[r2SCAN] V2GaSn2 (Cmce): field gradient Vzz (Ga) = 13.7 ×10²¹ V/m², field gradient's asymmetry (Ga) = 0.46, quadrupole coupling size (Ga) = 56.6 MHz, highest NQR line (Ga) = 29.3 MHz